Computed values

thermal ALD of MoSi2 on Si-terminated hexagonal MoSi2(10-11) from MoF6, then SiH4, then H2, doses: 10 Pa for 2 s then 100 Pa for 10 s then 100 Pa for 10 s, with 5 s purges; a mean-field microkinetic model on r2SCAN+rVV10//rev-vdW-DF2 (worse than guessing on published processes) (remark: this model missed its lab check; some by-products' volatility is assumed; saturation is unsure, as dense layers rebuild the surface; self-limited growth; the amount may depend on the film's assumed reach); net Mo growth per cycle (300 °C) 8.0 atoms/nm²; net Si growth per cycle (300 °C) 16 atoms/nm²; net Mo growth per cycle (400 °C) 12 atoms/nm²; net Si growth per cycle (400 °C) 24 atoms/nm²
Mo3Si thermal ALD with alternating MoF6 and SiH2I2 pulses, MoF6 first, on Si-terminated Mo3Si(110), doses: 10 Pa for 2 s then 100 Pa for 10 s, with 5 s purges; a mean-field microkinetic model on optB88-vdW//rev-vdW-DF2 (worse than guessing on published processes) (remark: this model missed its lab check; some by-products' volatility is assumed; saturation is unsure, as dense layers rebuild the surface; self-limited growth, off the film's composition; the amount may depend on the film's assumed reach); net Mo growth per cycle (200 °C) 12 atoms/nm²; net Si growth per cycle (200 °C) 24 atoms/nm²; net Mo growth per cycle (300 °C) 14 atoms/nm²; net Si growth per cycle (300 °C) 28 atoms/nm²; net Mo growth per cycle (400 °C) 16 atoms/nm²; net Si growth per cycle (400 °C) 32 atoms/nm²
thermal ALD of Mo on Mo(110) from Mo(C6H6)2, then H2O, doses: 10 Pa for 2 s then 100 Pa for 10 s, with 5 s purges; a mean-field microkinetic model on rev-vdW-DF2 (worse than guessing on published processes) (remark: this model missed its lab check; the model has no sink for the precursor's carbon, so any that stays limits growth; saturation is unsure, as dense layers rebuild the surface; no growth of Mo, with solid MoO2 favoured; that may be false, as this functional puts deposition too far uphill; the lack of growth may be false, as a ligand can't leave in the model); net Mo growth per cycle (100 °C) 0.00 atoms/nm²